Computed values

Task: estimate the MS2 result for Zn₄BeSe₅ (space group I-4, tetragonal).
Answer: reciprocal of the direction-averaged inverse hole effective mass 0.315 m_0

Q: What does PBEsol give for SiCO2Cl (space group C2/m) (remark: doubtful)?
A: The reciprocal of the direction-averaged inverse hole effective mass is 2.373 m_0.

Q: What does LDA give for MgCaSe₂ (space group R-3m, rhombohedral)?
A: The reciprocal of the direction-averaged inverse hole effective mass is 0.376 m_0.

Q: What does PBEsol give for In₂Sr₂O₂Te₃ (space group C2/m, monoclinic)?
A: The reciprocal of the direction-averaged inverse hole effective mass is 0.299 m_0, the Hill shear modulus is 21.16 GPa, the isotropic Young's modulus in the Voigt–Reuss–Hill (VRH) scheme is 53.90 GPa, the ν_H is 0.274 and the longitudinal acoustic velocity (polycrystalline average) is 3.369 km/s.